Task: estimate the TASK result for the arsenic vacancy with 2 added hydrogen atoms near the interface of Al2O3 on As-terminated GaAs(001) (0.7 Å into the GaAs from interface 1, the upper As-terminated (001) face of GaAs against Al2O3) (remark: one site in one model; a metastable level in HSE06; the same calculation in HSE06 missed its lab check).
Answer: transition level above valence band of GaAs (+1/0) 0.73 eV